Formula, System, Functional, Remark, Base-10 logarithm of the unimolecular rate constant from the adsorbed state in s⁻¹ at 250 °C
a-HfO2 (6.7 OH/nm²) bearing O-MoO2Br* from O-H* + MoO2Br2 → O-MoO2Br* + HBr, "reaction MoO2Br* + H2 → MoHOBr(OH)*, at a gas pressure of 10 Pa, in a 1.19 nm² simulation cell", transition-state theory on ωB97M-V//r2SCAN+rVV10, not checked against measurements; one patch of a glass that a learned potential made; with estimated vibrations, -4.4